Calculated properties

AlAs (F-43m), recoiling Al atom, bonded to 4 As, 144-atom cell at 0 K, kicked along [-1 1 0.2], 43° from pointing at a bonded neighbour, on a line that passes 0.6 Å from the Al atom 4.0 Å ahead, one trajectory after a recoil of 10.9 eV by DFT-r2SCAN (remark: not checked against measurements) -> excess energy of the relaxed damaged cell over the undamaged cell 5.43 eV